When Al on Ga's site near the interface of amorphous SiO2 on β-Ga2O3(-201) (interface 1, 2.5 Å deep in β-Ga$_2$O$_3$) is calculated with HISS (remark: one site in one model; a metastable level in HSE06; the same calculation in HSE06 missed its lab check), the (+1/0) defect level above E$_V$ of β-Ga$_2$O$_3$ is 1.35 eV.

When the recoil ejection of SiHF from the surface of HF-treated Si(110) (starting termination of one H per top Si, uptake of 0.8 HF per nm²) (whole SiHF group kicked along the outward surface normal, 2 Si–Si bonds to the surface, group's Si atom 1.45 Å below the topmost atom, 1.25 nm² cell, 0 K) is calculated with PBEsol on r2SCAN geometries (remark: the same calculation in r2SCAN missed its lab check on differences between elements' cohesive energies), the frozen-fragment dissociation energy for loss of neutral SiHF is 4.66 eV.

We ran RPBE//rev-vdW-DF2 on the reaction NiCp2* + H* → Ni(Cp)* + CpH* on Ni/Si-terminated NiSi(111) precovered with 2.6 H per nm² (supercell area of 1.54 nm²) (remark: the layer rearranges into a higher form than its reference, and a lower one may exist; the path may rise further; the barrier may be too low, as DFT didn't follow the whole path; only an estimate, as no saddle converged) and found that its transition-state energy relative to the separately adsorbed reactants is 0.95 eV.

We ran transition-state theory with Eckart tunneling on PW6B95-D3(BJ)//ωB97X-D3(BJ) on the gas-phase oxidative addition RhH(CO)3 + CH3CH2I → RhH(C2H5)I(CO)3 (remark: the same calculation in ωB97M-V missed its lab check on rates; may be far slower at low pressure; backside and radical paths weren't searched) and found that its decadic logarithm of the reaction rate constant in cm³ per molecule per second at 100 °C in the high-pressure limit is -31.1, its decadic logarithm of the reaction rate constant in cm³ per molecule per second at 200 °C in the high-pressure limit is -27.7, its decadic logarithm of the reaction rate constant in cm³ per molecule per second at 300 °C in the high-pressure limit is -25.5 and its decadic logarithm of the reaction rate constant in cm³ per molecule per second at 400 °C in the high-pressure limit is -24.0.

When the oxidation of the Ge–Si bond in SiGe (modeled as a GeH(OH)$_2$-SiH$_3$ cluster) by H$_2$O$_2$ together with F⁻ in aqueous solution (microsolvated by 3 additional waters, 1 M etchant with its components preassociated, oxidation via a stepwise route) is calculated with PBE0-D3(BJ)/SMD//B3LYP-D4 (remark: this method missed its lab check), the Gibbs energy of the fifth transition state relative to the separated reactants (Ge-O forms, O-O breaks and 2 H transfers, 25 °C) is 60.3 kJ/mol and the Gibbs free energy change from the separated reactants to the product complex at 25 °C is -437.4 kJ mol⁻¹.

We ran ωB97M-V/SMD//B3LYP-D4 on the aqueous reaction Ti(OH)$_3$-OSi(OH)$_3$ + H$_3$PO$_4$ (Ti–O cleavage, Ti silicate cluster model) (3 extra explicit H2O, [etchant] = 1 M, incoming ligand coordinates to the metal first) (remark: this method missed its lab check; includes the metal's uptake of water; the metal may hold too few waters; forms with a further bridge, which can be much lower, were left out) and found that its relative electronic energy of the third intermediate, uncleaved bond and a newly bound group other than H2O on the metal, referenced to the infinitely separated reactants is -90.1 kJ mol⁻¹, its ΔE$_{el}$(separated reactants → TS4, Ti–O scission) is -75.6 kJ mol⁻¹ and its electronic energy of the exit-channel complex relative to the separated-reactant asymptote is -98.4 kJ mol⁻¹.

We ran RPBE on W/Pd(111) (single adatom, B step, triangular microfacet) (remark: the same calculation in r2SCAN+rVV10 missed its lab check on barriers; the adatom is metastable, as it's lower once it enters or rearranges the surface; it may sink or react before it hops; the slab's magnetism may be an artefact) and found that its energy barrier for hops parallel to the step, at its lower edge is 0.146 eV.

When the reaction La* + NbCl5(g) → [1 Nb in La's place, with 2 Cl adsorbed]* + LaCl3(g) at a top La atom (originally bonded to 6 O) on clean (0001)-oriented surface of La$_2$O$_3$ in the hexagonal phase (1.20 nm² supercell) is calculated with RPBE//r2SCAN+rVV10 (remark: not checked against measurements), the energy change of the conversion reaction is -2.81 eV.

When Pca2₁ ZrO$_2$ with 3.12% Zn on cation sites, compensated by vacancies on 1.56% of O sites ((111) layer under equibiaxial strain of +2%, one Zr$_{31}$ZnO$_{63}$ special quasi-random cell, domain-wall-free switching through Pbcm with oxygen displaced across the cation layers) is calculated with r2SCAN+rVV10, the average relative displacement of anions and cations on polarization reversal is 0.772 Å and the effective charge of an anion over its travel is -2.00 e.

When the aqueous cleavage of the Si-Ge bond of Si(OH)3-Ge(GeH3)3 (a cluster model of SiGe) by F⁻ (3 further explicit waters, etchant at 1 mol/L, associative path) is calculated with ωB97M-V/SMD//B3LYP-D4 (remark: this method missed its lab check; ωB97M-V's barriers for Ge and SiGe are far above those from measured etch rates), the ΔG‡ at 25 °C (maximum rise in G from the reactants or any prior minimum) is 38.0 kJ mol⁻¹, the decadic logarithm of the Eyring–Polanyi rate per bond in s⁻¹ at 25 °C with etchant at 1 mol dm⁻³ is 6.1 and the decimal logarithm of the second-order Eyring rate coefficient per bond in dm³ mol⁻¹ s⁻¹ at 25 °C and infinite dilution is 6.1.

When rutile GeO2 (P42/mnm) with Nb on 6.25% of the Ge sites (2.2×10²¹ cm⁻³) (periodic array of neutral dopants, at the undoped r2SCAN lattice, no spin-orbit coupling) is calculated with HSE06 on r2SCAN geometries (remark: not checked against measurements), the change in VBM energy due to doping, with the host atom cores as reference is -0.020 eV, the Bloch spectral weight of the VB edge is 99 %, the Nb contribution to the valence band maximum is 0.1 %, the valence band edge spin splitting (minority minus majority) is -0.005 eV, the host-core-aligned shift of the conduction band minimum (CBM) with doping is 0.302 eV and the band-unfolding weight of the CBM state is 90 %.

When the band of the C-H stretch of CH3 bonded to N (the lower in wavenumber of 2 such; 2 modes per cell) at the reacting site before the step NMe2* + H* → HNMe2 (earlier: HNMe2 dissociates at a bond to H) on clean Mo(110) surface (1.1 nm² surface cell) is calculated with r2SCAN+rVV10 (remark: such values missed their lab check in r2SCAN+rVV10), the minimum harmonic wavenumber among the band's modes is 2865 cm⁻¹ and the highest harmonic frequency in the band is 2874 cm⁻¹.

When an O atom (bonded to 2 In and 2 Zn at 1.85 to 2.36 Å) in amorphous In-Zn oxide (In:Zn = 1:1) (defect-free, quenched sample 7) is calculated with HSE06 on r2SCAN geometries (remark: such values missed their lab check; a learned potential made the glass), the electric quadrupole coupling constant C_Q of the O-17 nucleus is 2.77 MHz.

We ran r2SCAN+rVV10 on rev-vdW-DF2 geometries on an ordered monolayer of the thiol C7H8S (R-SH → RS* + H*, R = benzyl, H* on a surface anion) on pristine α-Al$_2$O$_3$(0001) (2-molecule cell, 3.41 molecules/nm²) (remark: not checked against measurements) and found that its energy of reaction per attached molecule starting from the unfunctionalised substrate and the gas (negative if downhill) is -2.16 eV.

We ran r2SCAN on an O atom (bonded to 2 In and 2 Zn; to 2 In and 1 Zn without the defect; 3.24 Å from the defect) at interstitial H (charge -1; as a hydroxyl; nearest metals Zn at 2.5 Å, Zn at 2.7 Å, In at 2.8 Å, Zn at 2.8 Å and In at 3.1 Å) in indium zinc oxide (amorphous, 1 In per 2 Zn) (remark: not checked against measurements; a learned potential made the glass; it may ionize in a larger cell; metals trap two of the electrons, and in HSE06 such forms are almost never as stable as charge +1; includes a lasting rearrangement of the glass; without the cell's charged background, about 0.2 eV higher per unit of positive charge; with the core hole its sign may differ) and found that its initial-state ΔBE(O 1s) vs. the O mean in the defect-free film is -0.15 eV and its ΔE$_B$(O 1s, initial state) with respect to the same site in the defect-free cell is 0.10 eV.

We ran HSE06 on a Cl–F defect pair (Cl$_{C}$–F$_{i}$) in 4H-silicon carbide (4H polytype, charge +1, spin 1/2, on the hexagonal site of C, about C1 symmetry, nucleus: Si with 3 C at 1.83 to 1.84 Å, 1 Cl at 2.55 Å and 1 Si at 2.63 Å, with the most spin) (remark: the isotropic part lacks core polarization) and found that its ²⁹Si HFC A$_{xx}$ (principal value of smallest magnitude) is -56.6 MHz, its ²⁹Si principal hyperfine coupling constant (intermediate in magnitude) is -56.7 MHz and its largest-magnitude principal value of the ²⁹Si hyperfine tensor is -194 MHz.

When V in solid solution in HfB$_2$ (hafnium diboride) (P6/mmm, No. 191) (rich limits from the elemental reference phases or the onset of spontaneous vacancy formation, neglecting secondary compound phases) is calculated with RPBE on r2SCAN geometries (remark: not checked against measurements; may not be converged with the cell's size; this route is in doubt), the equilibrium interstitial diffusion activation energy Q in the Hf-rich limit, measured from its lowest-energy site is 10.50 eV and the equilibrium interstitial diffusion activation energy Q in the B-rich limit, measured from its lowest-energy site is 13.44 eV.

We ran r2SCAN+rVV10 on the reaction N-WF3(NH2)2* + NH3 → N-WF2(NH2)3* + HF (co-reactant's ligand exchange; following N-H* + WF6 → N-WF5* + HF and then N-WF5* + NH3 → N-WF4(NH2)* + HF and then N-WF4(NH2)* + NH3 → N-WF3(NH2)2* + HF; the grafted W is bonded to one N of the surface; one surface proton has also moved) on β-Si$_3$N$_4$(0001) functionalized with 6.0 NH$_2$ and 6.0 NH per square nanometer (cell area 1.50 nm²) (remark: this method missed its lab check on barriers; a higher saddle may lie on the way; other bonds change too) and found that its intrinsic activation energy (adsorbed state to transition state) is 1.05 eV and its overall ΔE‡ including the desorption step (greatest rise from any state to any that follows it) is 1.90 eV.

We ran HSE06 on r2SCAN geometries on amorphous In-Ga-Zn oxide (In:Ga:Zn = 2:1:1) (defect-free) (remark: such values missed their lab check, which had only other elements; a learned potential made the glass) and found that its mean absolute ¹¹⁵In quadrupolar coupling constant C_Q averaged over 8 quenched samples is 208 MHz, its minimum over 8 quenched structures of the average absolute quadrupolar coupling C_Q for ¹¹⁵In is 193 MHz, its mean absolute C_Q(¹¹⁵In), max. of 8 quenched samples is 220 MHz and its 1σ inter-sample scatter of the mean ¹¹⁵In NQCC magnitude, C_Q, over 8 quenched models is 10 MHz.

When the band of the O-H stretch of OH bonded to two Hf (2 modes per cell) at the reacting site after the step O-H* + O-HfCl3* → (O)2HfCl2* + HCl (earlier: HfCl4 binds at O-H and loses Cl as HCl; one surface proton had also moved) on hydroxylated monoclinic HfO2(001), with 7.6 bridging OH per nm² (1.1 nm² cell) is calculated with rev-vdW-DF2 (remark: such values missed their lab check in r2SCAN+rVV10; the product may have lower forms), the harmonic band position averaged over modes with intensities as weights is 3697 cm⁻¹.

We ran ωB97M-V//r2SCAN+rVV10 on the reaction O-H* + GaMe3 → O-GaMe2* + CH4 (first ligand exchange) on hydroxylated anatase TiO2(001), with 4.7 terminal OH per nm² (1.28 nm² cell) (remark: not checked against measurements) and found that its reactant adsorption energy (negative if bound) is -0.91 eV, its energy of the separated products relative to the separated reactants is -1.50 eV, its ΔE$_{rxn}$ from the separated reactants to the separated products, at the most favourable site found is -2.08 eV, its energy of reaction from isolated reactants to adsorbed products, before any product desorbs is -1.72 eV and its E$_{des}$ (product) is 0.22 eV.

When a surface Zr atom (bonded to 6 O, and to O of the adsorbate; 1.1 Å below the adsorbate-free surface's top heavy atom) beside the adsorbed product of the step O-HfCl3* + H2O → O-HfCl2(OH)* + HCl (earlier: HfCl4 binds at O-H and loses Cl as HCl) on hydroxylated monoclinic ZrO$_2$ (001) facet with 7.5 μ-OH groups per nm² (surface concentration Γ = 0.93 nm⁻²) is calculated with HSE06 ΔSCF on r2SCAN+rVV10 geometries (remark: its lab check passed, but had no case like this; its calibration, in a metal, may not carry over; the product may have lower forms; less sure for a transition metal in a compound), the Zr 3d5/2 core ionization energy (relative to the vacuum level of the surface with no adsorbate, calibrated using one experimental peak) is 186.94 eV.

When a freestanding 2-nm-thick (0001)-oriented thin film of Cu$_2$Al$_3$ (P$\bar{3}$m1, No. 164) (20 atomic planes, Al termination top and bottom, bulk-truncated d$_{12}$(Al–Cu) = 0.95 Å, 300 K, I ∥ [11$\bar{2}$0]) is calculated with RPBE on rescaled r2SCAN geometries (remark: not checked against measurements; run without spin, though it may be magnetic), the ballistic conductance divided by width (G$_b$/W) is 16.4 G₀/nm, the ballistic conductance normalised to cross-sectional area is 0.623 ×10¹⁵ S/m², the Sharvin conductance per unit area relative to the bulk value is 1.02 and the bulk-normalized conductivity (CRTA, same τ as bulk) is 0.871.

When a surface Al atom (bonded to F and 3 N; 1.7 Å below the adsorbate-free surface's top heavy atom; one of 2 alike) beside reacted GaMe3 (split into C2H6Ga (on Al and F) and CH3 (on Al)) on AlN(0001) with 75% F coverage relative to the top-layer Al sites (surface concentration Γ = 1.00 nm⁻²) is calculated with PBEsol ΔSCF on r2SCAN+rVV10 geometries (remark: its lab check passed, but had no case like this; the slab has an unscreened polarization field; the slab's own field lowers the top's lines by roughly 0.55 eV against the substrate's; its calibration, in a metal, may not carry over; other products may be lower), the Al 2p3/2 core ionization energy (relative to the vacuum level of the surface with no adsorbate, calibrated using one experimental peak) is 79.37 eV.

When Ta-site Mn (Mn$_{Ta}$) in TaN (tantalum nitride) (P$\bar{6}$m2, No. 187) is calculated with optB86b-vdW on r2SCAN geometries (remark: not checked against measurements), the heat of solution of manganese (references: bulk Mn and bulk Ta) is 2.21 eV.

We ran collision-limit rate theory on ωB97M-V//ωB97X-D3(BJ) on the ligand redistribution Ti(CH$_3$)$_3$F(g) + Al(CH$_3$)$_3$(g) → Ti(CH$_3$)$_4$(g) + Al(CH$_3$)$_2$F(g) (remark: not checked against measurements; no saddle was found, and the real rate may be far lower) and found that its log₁₀ of an upper limit to the reaction efficiency per collision at 100 °C in the high-pressure limit is -4.3, its log₁₀ of an upper limit to the reaction efficiency per collision at 200 °C in the high-pressure limit is -3.4, its log₁₀ of an upper limit to the reaction efficiency per collision at 300 °C in the high-pressure limit is -2.8 and its log₁₀ of an upper limit to the reaction efficiency per collision at 400 °C in the high-pressure limit is -2.3.

We ran r2SCAN+rVV10 on one Ne atom in amorphous InGaZnO4 (at one cell's bottleneck, in a ring of 2 Ga, 2 In, 1 Zn and 5 O atoms, centred 1.79 Å from the nearest atom of the undisturbed glass, closest contact Ne to O 2.31 Å) (remark: a learned potential made the glass; bonds of the glass change) and found that its jump distance is 4.9 Å, its largest net atomic displacement in the glass network on barrier crossing is 1.1 Å, its saddle-point energy of that single hop relative to its higher-energy endpoint (lower-precision settings) is 0.73 eV and its hopping barrier for that one jump from its deeper minimum, using coarser settings is 1.41 eV.

We ran harmonic transition-state theory on rev-vdW-DF2 on the decomposition of surface-bound IrCl(CO)$_3$ to surface-bound Ir(CO)$_3$ and Cl on Ir(111) with 7.8 coadsorbed Si atoms per nm² (supercell area of 1.03 nm²) (remark: this method missed its lab check on clean surfaces' barriers; a bond is so stretched that an adsorbate may be little more than its pieces; it may split as it lands; the surface itself rearranges; may be too fast, as any rise to the separated fragments isn't counted) and found that its lg(k$_{fwd}$/s⁻¹) at 200 °C is 12.4, its lg(k$_{fwd}$/s⁻¹) at 300 °C is 12.4 and its lg(k$_{fwd}$/s⁻¹) at 400 °C is 12.4.

When an In atom (bonded to 5 O; 3.88 Å from the defect) at interstitial H (charge -1; as a hydroxyl; nearest metals Ga at 2.4 Å, In at 2.5 Å, In at 2.6 Å, Ga at 2.9 Å and In at 3.1 Å) in a-In–Ga–Zn–O with cation ratio In:Ga:Zn = 3:1:1 is calculated with LAK on r2SCAN geometries (remark: such values missed their lab check, which had only other elements; a learned potential made the glass; it may ionize in a larger cell; metals trap two of the electrons, and in HSE06 such forms are almost never as stable as charge +1; includes a lasting rearrangement of the glass), the indium-115 quadrupolar coupling C_Q is 124 MHz.

When gaseous InHI2 (name: hydridodiiodoindium) is calculated with binary-encounter-Bethe (BEB) theory on G0W0 levels//ωB97X-D3(BJ) (remark: not checked against measurements), the σ$_{ion}$ (total, electron impact, 10 eV) is 0.0956 Å², the σ$_{ion}$ (total, electron impact, 12 eV) is 1.86 Å², the σ$_{ion}$ (total, electron impact, 15 eV) is 4.89 Å², the σ$_{ion}$ (total, electron impact, 20 eV) is 8.75 Å², the σ$_{ion}$ (total, electron impact, 30 eV) is 13.1 Å² and the σ$_{ion}$ (total, electron impact, 50 eV) is 15.5 Å².

When a surface O atom (bonded to Si, and to Si of the adsorbate; accepting an H bond from O; 0.1 Å above the adsorbate-free surface's top heavy atom) beside the adsorbed product of the step O-H* + SiH3(NiPr2) → O-SiH3* + HNiPr2 on α-quartz SiO2(0001) with 9.7 geminal silanols per nm² (coverage 0.70 per nm²) is calculated with HSE06 ΔSCF on r2SCAN+rVV10 geometries (remark: its lab check passed, but had no case like this; the product may have lower forms), the O 1s core ionization energy (relative to the vacuum level of the surface with no adsorbate, calibrated using one experimental peak) is 538.10 eV and the O 1s core-level shift with respect to the substrate line is 0.12 eV.

We ran HSE06 on r2SCAN+rVV10 geometries on polar orthorhombic (Pca21) HfO2 with Y on 12.5% of the cation sites and compensating vacancies on 3.12% of the O sites ((111) film at 0% biaxial strain, one quasi-random Hf28Y4O62 cell, lowest unconstrained path found for polarization reversal in 32 formula units) (remark: not checked against measurements) and found that its activation barrier for ferroelectric switching is 34.5 meV per formula unit.